{"formula": "Sc3Co2Zn", "sg": "P4/mmm", "case": "ferromagnetic (110) sheets with alternating magnetization", "xc": "HSE06", "remark": "doubtful", "relative energy (reference: run with ferromagnetic initial moments) [meV per Co atom]": 134.7}
{"formula": "CoPtBr6", "sg": "C2/m", "case": "no spin", "xc": "rVV10", "relative energy (reference: run with ferromagnetic initial moments) [meV per Co atom]": 161.0}
{"formula": "RbCoBiCl6", "sg": "P312", "case": "NM calculation", "xc": "SCAN", "remark": "doubtful: it includes the strain energy of another functional's geometry", "relative energy (reference: run with ferromagnetic initial moments) [meV per Co atom]": 1050}
{"formula": "PtCo3Ga4", "sg": "R3", "case": "NM calculation", "xc": "RPA@PBEsol", "remark": "doubtful: it includes the strain energy of another functional's geometry", "relative energy (reference: run with ferromagnetic initial moments) [meV per Co atom]": 29.42}
{"formula": "CoPt4", "sg": "I4/mmm", "case": "ferromagnetic (001) sheets with alternating magnetization", "xc": "LDA+SOC", "remark": "doubtful: it includes the strain energy of another functional's geometry", "relative energy (reference: run with ferromagnetic initial moments) [meV per Co atom]": -14.03}
{"formula": "CoAl6", "sg": "R-3m", "case": "ferromagnetic (11-20) sheets with alternating magnetization", "xc": "PBEsol", "remark": "doubtful: differences from other cells or methods may come from unequal k-meshes, smearings or other settings", "relative energy (reference: run with ferromagnetic initial moments) [meV per Co atom]": 19.03}
{"formula": "Sc4Co2PdZn", "sg": "R-3m", "case": "NM calculation", "xc": "vdW-DF2", "remark": "doubtful: it includes the strain energy of another functional's geometry", "relative energy (reference: run with ferromagnetic initial moments) [meV per Co atom]": -0.17}
{"formula": "Co3GeSi", "sg": "Cmcm", "case": "ferromagnetic (100) sheets with alternating magnetization", "xc": "WC", "remark": "doubtful: it includes the strain energy of another functional's geometry", "relative energy (reference: run with ferromagnetic initial moments) [meV per Co atom]": 12.31}